* CaPdAl (#74): DFT (r2SCAN) width of hyperbolic range 0.00 eV, mean interband ε2 from 800 to 2500 nm 35
* SrRhSn5 (#123): DFT (r2SCAN) width of hyperbolic range 0.00 eV, mean interband ε2 from 800 to 2500 nm 54
* CaLa2YS4 (#10): DFT (r2SCAN) width of hyperbolic range 0.00 eV, mean interband ε2 from 800 to 2500 nm 10
* BaPt2Ge (Pnma): DFT (r2SCAN) width of hyperbolic range 0.00 eV, mean interband ε2 from 800 to 2500 nm 28